Calculated properties

## zinc-blende gallium monoarsenide (110)
DFT (r2SCAN) results
surface energy: 0.72 J m⁻²
experiment: surface energy 0.87 J/m² ((110) face, fracture energy, fracture experiments)

## BiGaO3 (Pm-3m)
DFT (r2SCAN) results
high-frequency dielectric constant ε∞ (r2SCAN): 7.76

## Co2Ni4Si3 (Pnma)
DFT (r2SCAN) results
cell volume per atom: 10.5 Å3/atom

## CsPbSn (I-42m)
DFT (r2SCAN) results
formation energy: -0.21 eV/atom

## Mn2SiO4 (dimanganese silicate) (Fddd)
r²SCAN+U+rVV10 results
K0: 138 GPa
experiment: Mn2SiO4 (Pnma): bulk modulus 128 GPa (298 K, isothermal)

## La2GdScRuI5 (P1)
DFT (r2SCAN) results
K0: 18 GPa

## CaTiVCoCu (P-3m1)
DFT (r2SCAN) results
crystallographic density Dx: 4.50 g/cc
energy above the convex hull of competing phases: 88 meV per atom
atomization energy per atom: 4.13 eV/atom
DOS at the Fermi level: 0.68 per eV per atom

## Ca5Fe2N6 (C2/c)
DFT (r2SCAN) results
formation energy: -0.82 eV/atom